DFT results

| Crystal | Symmetry | Case | Method | Remark | Result |
|---|---|---|---|---|---|
| F⁻-induced Si–Ge bond scission in the SiGe model cluster SiH2F-GeH3 in water | - | extra explicit waters: 3, etchant: 1 M, mechanism: associative | PBE0-D3(BJ)/SMD//B3LYP-D4 | this method missed its lab check; the change with temperature is unreliable; ωB97M-V's barriers for Ge and SiGe are far above those from measured etch rates | log10 of the Eyring rate per bond in s⁻¹ (80 °C, 1 mol/L of etchant) 3.3 |
| NiCl(g) + e⁻ → Ni(g) + Cl⁻(g) | - | - | r2SCAN-D4//ωB97X-D3(BJ) | not checked against measurements; the double hybrid and the other functionals disagree; an electronic state is unsure | thermochemical threshold energy at 0 K 0.23 eV |
| isolated system of one neutral oxygen atom and one neutral rubidium atom | - | lowest-energy state found, with respect to the isolated atoms | scalar-relativistic CCSD(T) | not checked against measurements | interaction energy (0.15 Å apart) 9845.4 eV; interaction energy (0.2 Å apart) 5727.9 eV; interaction energy (0.25 Å apart) 3692.1 eV; interaction energy (0.3 Å apart) 2443.0 eV; interaction energy (0.35 Å apart) 1665.8 eV; interaction energy (0.4 Å apart) 1171.7 eV |
| gas-phase reaction Ga(NEtMe)3 → Ga(NEtMe)2 + NEtMe | - | - | PBE0-D3(BJ) | not checked against measurements | bond dissociation enthalpy at 298 K 289.5 kJ/mol; reaction entropy at 298 K and 1 bar 210 J/(mol K) |
| amorphous multicomponent oxide with In, Ga and Zn cations in a mole ratio of 2:1:1 | - | O atom (bonded to 2 In and 1 Ga; 3.99 Å from the defect) at an O vacancy (charge +2; the missing O was bonded to 4 In; nearest metals In at 2.1 Å, In at 2.2 Å, In at 2.6 Å, In at 2.9 Å and In at 3.5 Å) | LAK on r2SCAN geometries | such values missed their lab check; a learned potential made the glass | quadrupole coupling C_Q of ¹⁷O 3.14 MHz |
| gas-phase dissociative electron attachment e⁻ + HfI(NMe2) → HfI⁻ + NMe2 | - | - | B2GP-PLYP-D3(BJ)//ωB97X-D3(BJ) | not checked against measurements | thermochemical threshold energy at 0 K 3.50 eV |
| stack of monoclinic HfO2(010) between W(110) electrodes with 5.6 more O per nm² | - | at interface 1 | HSE06 | one small model of the interface; this method failed its lab check on electron barriers | hole barrier from the Fermi level to the oxide's VBM 4.23 eV |
| the gas-phase ion-pair formation e⁻ + O3 → O2⁺ + O⁻ + e⁻ | - | parent molecule: ozone | r2SCAN-D4//ωB97X-D3(BJ) | not checked against measurements | thermochemical threshold energy at 0 K 11.86 eV |
| Si(110) with each topmost Si atom capped by a single H | - | band of the bend of SiH bonded to three Si (2 modes per cell) at the reacting site before the step Si-H* + HfCl4 → Si-HfCl3* + HCl, 1.3 nm² per periodic cell | PBEsol | not checked against measurements; rough, from few k-points | infrared intensity (per cell, summed over both in-plane directions) 520 km/mol |
| hydroxylated m-HfO2 (001) surface, bridging OH density 7.6 nm⁻², following replacement of 1.9 OH nm⁻² by F | - | reaction OH(surface) + 1/2 F2(g) → F(surface) + 1/2 O2(g) + 1/2 H2(g), 1.05 nm² slab cell | HSE06//r2SCAN+rVV10 | not checked against measurements | mean reaction energy (from zero up to this coverage) -0.77 eV |
| Fe(C5H7O2)(H2O)4⁺ (aq) | - | octahedral, quintet, ligand bound by 2 carbonyl O; ligand, in any protonation state: acetylacetonate | ωB97M-V/SMD//B3LYP-D4 with 12 explicit outer waters | - | total intrinsic atomic orbital charge on the outer waters 0.26 e |
| amorphous WO3 surface bearing 4.1 OH groups per square nanometer, a model of the native oxide on W metal | - | reaction C2H5O* + H* → EtOH at a full inhibitor layer of ethanol (bound by EtOH + OH* → C2H5O* + H2O; 3.4 per nm²), in-plane cell area 1.46 nm² | transition-state theory on ωB97M-V//r2SCAN+rVV10 | r2SCAN+rVV10 missed its lab check on layers' densities and losses; may be too low, as electrons probably enter the slab's coarsely sampled conduction band; one patch of a glass that a learned potential made; the loss may only thin the layer | log10 of the net rate per site in s⁻¹, ignoring competing reactions (150 °C) -6.6; log10 of the net rate per site in s⁻¹, ignoring competing reactions (250 °C) -1.8; log10 of the net rate per site in s⁻¹, ignoring competing reactions (350 °C) 1.4; log10 of the net rate per site in s⁻¹, ignoring competing reactions (450 °C) 3.8 |
| gas-phase reaction NbCl4(OEt) → NbCl4 + OEt | - | - | ωB97M(2)//PBE0-D3(BJ) | not checked against measurements | bond dissociation enthalpy at 298 K 333.3 kJ/mol |
| reaction Al(CH3CH(CH2)CH3)* → Al* + CH3CH(CH2)CH3* on Al-terminated θ-CuAl2(001) | - | - | r2SCAN+rVV10//rev-vdW-DF2 | this method puts whole depositions too far uphill | reaction energy (each species adsorbed separately) -0.03 eV |
| splitting of adsorbed SiN into nitrogen and silicon adatoms on the nickel-terminated (100) face of delta-phase Ni2Si (axes chosen so that b < a < c) | - | - | harmonic transition-state theory on r2SCAN+rVV10//rev-vdW-DF2 | the same calculation in rev-vdW-DF2 missed its lab check on barriers; the surface itself rearranges | log10 of the backward rate constant in s⁻¹ (300 °C, per site at unit coverages) 7.8 |
| aniline adsorbed on bare RuAl(110) | - | coverage 1.00 per nm², intact | rev-vdW-DF2 | - | shortest bond from adsorbate C to surface Ru 2.20 Å |
| CH2CHCH2(ads) → CH2CHCH(ads) + H(ads) on RhAl(110) with mixed Al/Rh termination | - | - | rev-vdW-DF2 | this method missed its lab check | activation barrier from the adsorbed reactant 1.05 eV |
| polar orthorhombic (Pca21) Hf0.5Zr0.5O2 with Ba on 3.12% of the cation sites and compensating vacancies on 1.56% of the O sites | - | stress-free, one quasi-random Zr16Hf15BaO63 cell, uniform polarization reversal with the polar and spacer layers swapping roles | r2SCAN+rVV10 | this method missed its lab check; real films switch at far lower fields | intrinsic coercive field from the path's steepest slope (forward) 12.0 MV/cm; intrinsic coercive field from the path's steepest slope (backward) 10.4 MV/cm |
| hexafluorobutadiene adsorbed on fluorinated monoclinic ZrO2(-111), with 18.0 F per nm² | - | coverage 0.75 per nm², intact | r2SCAN+rVV10 | the surface is metastable, as it has a lower form | shortest bond from adsorbate F to surface Zr 2.69 Å; largest change in C-F bond length on adsorption 0.038 Å |
| amorphous SiO2 with 4.1 OH/nm² | - | reaction CH3O3S* + H* → MeSO3H at a full inhibitor layer of methanesulfonic acid (bound by MeSO3H + OH* → CH3SO3* + H2O; 3.4 per nm²), in-plane cell area 1.45 nm² | r2SCAN+rVV10 | one patch of a glass that a learned potential made; the slab has a lower form | Bader charge of the reacting Si atom at the transition state 3.36 e; Bader charge of the reacting H atom at the transition state 0.64 e |
| AuAl | P21/m | jump of one host Al atom into a neighboring Al vacancy, 3.43 Å jump with fractional vector 0, -1, 0, from the 2e Al site whose nearest neighbor is Au at 2.59 Å to an equivalent one, cell with β = 92° | PBEsol | not checked against measurements | energy barrier 0.75 eV |
| zinc-blende gallium(III) arsenide | F-43m | barium incorporated on the gallium sublattice, charge state -1, off-center Ba, free-carrier scattering neglected, defect concentration 1×10²⁰ cm⁻³, 300 K, RTA | PBEsol (partly with r2SCAN force constants) + T-matrix and Boltzmann transport | the same calculation in r2SCAN missed its lab check on dopants that give free carriers; the defect's scattering is probably a little low; from a small supercell, whose images affect the defect strongly; rough, as an atom is too loosely held to be harmonic | phonon frequency (below which 50% of the heat is carried) 2.1 THz; phonon mean free path (below which 50% of the heat is carried) 45 nm |
| the reaction Ti(N(CH3)2)4(g) + 2 SiHCl3(g) → TiSi2(s) + 4 CH3NCH2(g) + 6 HCl(g) | - | - | ωB97M(2) with measured sublimation enthalpies and rev-vdW-DF2's formation energy of the solid | the same calculation in ωB97M-V missed its lab check | reaction enthalpy at 298 K 8.49 eV |
| pristine TiN(100) against an amorphous SiO2 surface carrying 4.1 OH groups per nm² | - | initial uptake of bis(cyclopentadienyl)ruthenium after the inhibitor 3-hexyne (100 Pa; a full layer wherever it stays), under 10 Pa of precursor | transition-state theory on rev-vdW-DF2//r2SCAN+rVV10 (no better than guessing on published processes) | this method missed its lab check on sticking probabilities; first steps on ideal surfaces, not a film's selectivity; one patch of a glass that a learned potential made; the slab has a lower form; this approach missed its lab check on selectivity; uptake on TiN(100) is rough | log10 of the uptake rate on TiN(100) over that on SiO2 (350 °C) -10.7 |
| interstitial N at the metastable form of the coincidence interface of Al-terminated θ-CuAl2(001) with N-terminated WC-type TaN(0001) | - | most stable interstitial site, one solute atom per 1.08 nm², matched at 3:15 surface cells, rotated by 15°, TaN strained by 0.1% and -3.7% | r²SCAN | not checked against measurements; an idealized interface, with no sites tried inside the TaN; the clean interface may be only metastable; a lower structure may exist | segregation energy from an interstitial site in bulk CuAl2 (negative if bound) -0.23 eV |
| amorphous TiO2 with 4.1 OH/nm² | - | reaction O-H* + HfCl4 → O-HfCl3* + HCl at a full inhibitor layer of acetylacetone (enol) (bound by Hacac + OH* → C5H7O2* + H2O; 2.0 per nm²), less one molecule per cell,, in-plane cell area 1.46 nm² | ωB97M-V//r2SCAN+rVV10 | not checked against measurements; one patch of a glass that a learned potential made | transition-state energy (relative to the separated reactants) -0.94 eV; activation barrier (from the adsorbed state) 0.96 eV; shift of the transition-state energy by the inhibitor (inhibited less uninhibited surface, each at its best site) 0.50 eV; reaction energy (from the separated reactants to the adsorbed products) -1.58 eV; reaction energy (from the separated reactants to the separated products) -1.14 eV |
| electron-attachment-induced fragmentation of vapor-phase TaOF into TaF⁻ and neutral O | - | - | r2SCAN-D4//ωB97X-D3(BJ) | not checked against measurements | thermochemical threshold energy at 0 K 7.50 eV |
| perovskite BaTiO3 with 1 Ca substituting for Ti and 1 O vacancy per 8 formula units | - | lowest-energy configuration found, zero stress, space group P1, pseudocubic axes with a ≤ b ≤ c | r2SCAN+rVV10 | not checked against measurements; a lower form of the perovskite cell exists; functionals give different space groups; the cell is polar, so this may be a frozen ferroelectric's response; includes local shifts around the defects | ionic polarization from formal charges 9.9 μC/cm² |
| AlN (amorphous) | - | one Kr atom | r2SCAN+rVV10 | not checked against measurements; a learned potential made the glass | solution energy at the lowest site (from the free gas, negative if bound, median over 5 cells) 3.65 eV; solution energy at the lowest site with zero-point energy (from the free gas, negative if bound, median over 5 cells) 3.68 eV |
| WO2Cl2 + N2H4 → WO(NH2NH)(OH)Cl2 (addition, gas phase) | - | - | transition-state theory with Eckart tunneling on ωB97M-V//ωB97X-D3(BJ) | not checked against measurements; may be far slower at low pressure | log10 of the reaction probability per collision (100 °C, high-pressure limit) -10.9; log10 of the reaction probability per collision (200 °C, high-pressure limit) -10.0; log10 of the reaction probability per collision (300 °C, high-pressure limit) -9.3; log10 of the reaction probability per collision (400 °C, high-pressure limit) -8.7 |
| amorphous InGaZnO4 of low density (5.24 g/cm³) | - | O atom (neighbours Ga at 1.94 Å (which has 5 O), In at 2.16 Å (6 O), In at 2.20 Å (4 O), In at 2.21 Å (5 O); 3.19 Å from the defect) at an O vacancy holding one H (charge 0; as H on metal; the missing O was bonded to 1 In, 1 Ga and 1 Zn; nearest metals Ga at 1.9 Å, Zn at 2.3 Å, In at 2.3 Å, Zn at 2.7 Å and In at 3.2 Å) | LAK on r2SCAN geometries | not checked against measurements; a learned potential made the glass; it may ionize in a larger cell; this form is never the stable one in HSE06 | isotropic ¹⁷O hyperfine coupling -86.0 MHz; principal ¹⁷O hyperfine value (smallest in size) -76.0 MHz; principal ¹⁷O hyperfine value (middle in size) -77.0 MHz; principal ¹⁷O hyperfine value (largest in size) -104 MHz |
| clean (0001) facet of Ru | - | reaction Ru(EtCp)2 → C14H17Ru* + H* (by C-H scission; Ru(EtCp)2 = bis(ethylcyclopentadienyl)ruthenium) at a full inhibitor layer of C6H6 (bound by C6H6 → C6H6*; 2.5 per nm²), less one molecule per cell,, in-plane cell area 1.57 nm² | optB88-vdW//r2SCAN+rVV10 | not checked against measurements; the inhibitors move aside, over an unknown barrier | transition-state energy (relative to the separated reactants) 0.07 eV; activation barrier (from the adsorbed state) 1.08 eV; shift of the transition-state energy by the inhibitor (inhibited less uninhibited surface, each at its best site) 1.74 eV; reaction energy (from the separated reactants to the adsorbed products) -1.27 eV |